Calculations on SiIN(CH₃)₂* decomposition to N(CH₃)₂* and SiI* over the Si-terminated (210) facet of HfSi (lattice parameters ordered b < c < a) with rev-vdW-DF2 (remark: not checked against measurements) yield a reaction energy with each species adsorbed separately of 0.50 eV.

With optB88-vdW//rev-vdW-DF2, we obtain for Al(CH₃)₂Cl* → Al(CH₃)₂* + Cl* on Al-precovered Al/Co-terminated CoAl(110) (14.3 Al/nm²) (cell cross-section 0.91 nm^2) (remark: this method puts whole depositions too far uphill; it may split as it lands; an adsorbed state may be short-lived) a reaction energy with each species adsorbed separately of 0.17 eV.